First-principles data

## amorphous InGaZnO4 (cooled at 3 K/ps), In atom (bonded to 5 O; to 6 O without the defect; 3.77 Å from the defect) at an O vacancy holding two H (charge +2; as one H on metal and a hydroxyl; the missing O was bonded to 2 In, 1 Ga and 1 Zn; nearest metals Ga at 1.9 Å, Zn at 2.1 Å, In at 2.3 Å, In at 2.5 Å and Zn at 3.3 Å)
HSE06 on r2SCAN geometries results
remark: such values missed their lab check, which had only other elements; a learned potential made the glass
indium-115 quadrupolar coupling C_Q: 323 MHz